monoclinic La3Co4Ga2 in #12 by r2SCAN -> resistivity times mean free path along worst axis 69.0 ×10⁻¹⁶ Ω m²
hexagonal TaMoCo6 in #187 by r2SCAN -> states at the Fermi level 0.57 per eV per atom
orthorhombic Fe2(O2)F5 in #74 by r2SCAN+U -> electron density of states mass 4.2 m_e, effective density of conduction states at 300 K 2.1e+20 per cm³, distance to the next conduction band of its spin 0.00 eV, distance to the conduction bottom of the other spin 0.18 eV, hole mass 0.51 m_e, hole density of states mass 4.2 m_e
cubic TaFe4Ag in #216 by r2SCAN -> colour CIELAB (L*) 81, colour CIELAB (a*) -4, colour CIELAB (b*) 8, colour CIELAB (C*) 9
monoclinic YbCuGa3 in #12 by r2SCAN -> resistivity times mean free path along worst axis 13.5 ×10⁻¹⁶ Ω m²
Zr2TaMo3 in R-3m by r2SCAN -> permittivity at 633 nm (ε1) 1.6, permittivity at 633 nm (ε2) 38
Cu2AgZn in Cmcm by r2SCAN -> resistivity times mean free path along worst axis 10.8 ×10⁻¹⁶ Ω m²
pyrochlore-type Pd2In2O7 by r2SCAN -> electron effective mass 5.60 m_e
tetragonal ScMgPt4Ga2 in #123 by r2SCAN -> unscreened plasma energy of free electrons 6.14 eV, least unscreened plasma energy over polarisations 2.26 eV, lowest plasmon 13.52 eV, plasmonic quality −ε1/ε2 at 633 nm 0.32, sunlight absorbed by an opaque piece 37 %, daylight through a 10 nm film 31 %
tetragonal Zr6PtZn in #139 by r2SCAN -> shear modulus 40.7 GPa, Young's modulus 109 GPa, Poisson ratio 0.34, density 8.02 g/cm³, hydrostatic bulk modulus 113 GPa, universal anisotropy index 1.6
orthorhombic Cs2Li4BiSb in #25 by r2SCAN+rVV10 -> mean Bader charge (Cs) 0.67 e, mean Bader charge (Li) 0.85 e, mean Bader charge (Bi) -2.35 e, mean Bader charge (Sb) -2.40 e
EuAu2Al2 in P4/nmm by r2SCAN -> states at the Fermi level 0.64 per eV per atom